triclinic CaCeBi2O6 [P-1], element: O, temperature: 1200, vacancies: 2 | PET-OMat corrected by r2SCAN, by classical dynamics | log10 of the O tracer diffusion coefficient (or its upper bound) at 1200 K with 2% O vacancies, from MD with a DFT-corrected potential -6.32 cm²/s | base-10 logarithm of the partial ionic conductivity of oxygen at 1200 K with 2% of O sites unoccupied (value or upper bound) -0.82 log₁₀ of S/cm
hexagonal BaSrNi2O6 [P-6m2] | PET-MAD corrected by r2SCAN+U, by classical dynamics (remark: an upper limit) | log10 of the O tracer diffusion coefficient (or its upper bound) at 1200 K with 2% O vacancies, from MD with a DFT-corrected potential -7.90 cm²/s | base-10 logarithm of the partial ionic conductivity of oxygen at 1200 K with 2% of O sites unoccupied (value or upper bound) -2.45 log₁₀ of S/cm